Q: What does r2SCAN give for interstitial H in amorphous In-Si oxide (In:Si = 14:1) (charge +1, as a hydroxyl whose O is bonded to In at 2.11 Å, In at 2.24 Å, In at 2.51 Å, with the next O 1.53 Å from H) (remark: a learned potential made the glass; this method's wavenumbers just missed their lab check)?
A: The harmonic O–H bond-stretching wavenumber is 2650 cm⁻¹, the O–H bond distance is 1.019 Å and the q_Bader(H) is 0.63 e.

Q: What does r2SCAN give for hydrogen interstitial (H_i) in a-In-Mg-Zn-O with In:Mg:Zn = 3:1:2 (q = -1, hydroxyl, d(O–Zn) = 2.10 Å, d(O–Mg) = 2.18 Å, d(O–In) = 2.34 Å, d(H···O) = 1.93 Å to the next O) (remark: a learned potential made the glass; this method's wavenumbers just missed their lab check)?
A: The harmonic O–H bond-stretching wavenumber is 3679 cm⁻¹, the O–H bond distance is 0.964 Å and the q_Bader(H) is 0.55 e.